Simulation summary

Formula; Case; Functional; Remark; Log10 of the net rate per site in s⁻¹, ignoring competing reactions (150 °C); Log10 of the net rate per site in s⁻¹, ignoring competing reactions (250 °C); Log10 of the net rate per site in s⁻¹, ignoring competing reactions (350 °C)
amorphous SiO2 with 4.1 OH per nm²; "reaction O-H* + Ru(EtCp)2 → O-Ru(EtCp)* + EtCpH (Ru(EtCp)2 = bis(ethylcyclopentadienyl)ruthenium) at a full inhibitor layer of acetic acid (bound by AcOH + OH* → C2H3O2* + H2O; 3.4 per nm²), 1.45 nm² cell, gas at 10 Pa"; transition-state theory on HSE06-D3(BJ)//r2SCAN+rVV10; "not checked against measurements; one patch of a glass that a learned potential made; the slab has a lower form; with estimated vibrations"; -32.2; -26.7; -22.9